Calculated properties

## BaSrCuAs2 (space group Cmc21)
DFT (PBEsol) results
bulk modulus K: 46 GPa

## Mg6TiO8 (space group Fm-3m), +1.5% uniaxial strain along [001]
DFT (PBEsol) results
V/N: 10.1 Å3/atom